Simulation summary

* CuAu-ordered InAlAs$_{2}$, +2% biaxial strain in the (001) plane: HSE06@PBE calculated largest eigenvalue gap in the neighborhood of the Fermi level 1.027 eV, calculated HOMO-LUMO gap 1.027 eV